1. FeNi3 [I4/mmm, tetragonal]: GGA-PBEsol bulk modulus 225 GPa